crystal & space group & system & theory & remark & result \\
\hline
ZnHgSe$_2$ & P$\bar{4}$m2 & - & GGA-PBE & doubtful & G$_H$ 18.59 GPa; Hill-averaged Young's modulus 49.54 GPa; single-crystal elastic constant C11 77.67 GPa; single-crystal elastic constant C12 27.24 GPa; single-crystal elastic constant C13 41.88 GPa; single-crystal elastic constant C33 66.18 GPa \\
CsY$_2$CAs & P4mm & -1% biaxial strain in the (001) plane & GGA-PBE & - & average volume per atom 34.6 Å3/atom \\
Mo₂SSeTe₂ & P3m1 & - & r²SCAN+rVV10 & - & length of lattice vector a 3.384 angstrom; c 13.49 angstrom; ρ$_{calc}$ 6.928 g/cm³; mean NN distance 2.591 angstrom \\
PbLaTi$_2$O$_6$ & R32 & - & PET-OMat-S (machine-learned potential) & - & G$_H$ 31.10 GPa; Hill-averaged Young's modulus 88.05 GPa; single-crystal elastic constant C11 248.8 GPa; single-crystal elastic constant C12 169.4 GPa; single-crystal elastic constant C13 119.3 GPa; single-crystal elastic constant C33 258.3 GPa \\